{"compound": "amorphous InGaZnO4", "system": "O atom (neighbours Ga at 1.86 Å (which has 4 O), Ga at 1.96 Å (5 O), Zn at 2.09 Å (4 O), In at 2.61 Å (5 O); 3.42 Å from the defect) at an O vacancy holding two H (charge +1; as H2; the missing O was bonded to 2 In and 1 Ga; nearest metals In at 2.1 Å, Ga at 2.3 Å, In at 3.0 Å, Ga at 3.7 Å and Ga at 3.8 Å)", "method": "DFT-r2SCAN", "remark": "a learned potential made the glass; it may ionize in a larger cell; this form is never the stable one in HSE06", "net s spin on the atom (in its PAW sphere) [electrons]": 0.007, "net p spin on the atom (in its PAW sphere) [electrons]": 0.027}